| Crystal | Case | Theory | Remark | Result |
|---|---|---|---|---|
| oxygen vacancy near the SiO2/Si(111) interface | within a-SiO2, 2.2 Å beyond interface 2, first shell of 2 Si | HISS | one site in one model; one charge is only metastable; the carrier is trapped on other atoms nearby; its rebonding leaves an atom further out short of a bond; the same calculation in HSE06 missed its lab check | Fermi energy relative to the Si VBM at which charge states +1 and 0 are equally stable -0.59 eV |
| interstitial H near the interface of HfSiO4 on Si(001) | 0.1 Å into the amorphous HfSiO4 from interface 2, the lower (001) face of Si against HfSiO4, bonded to 2 Si at charge +1, bonded to 1 Si at charge -1 | TASK | one site in one model; the same calculation in HSE06 missed its lab check | Fermi energy relative to the Si VBM at which charge states +1 and -1 are equally stable 0.45 eV |
| As substituting for the Si of a Si dangling bond back-bonded to two N and one O, near the Si2N2O/Si(001) interface | a-Si2N2O side of interface 2, d = 3.4 Å | HISS | one site in one model; one charge is only metastable; the same calculation in HSE06 missed its lab check | Fermi energy relative to the Si VBM at which charge states 0 and -1 are equally stable 2.47 eV |